At the HSE06 level, a (001) slab of α-FeP₄ (terminated by a half layer of P, with P, 2 P and Fe beneath, from the bulk band edges) shows an electron affinity of 3.9 eV.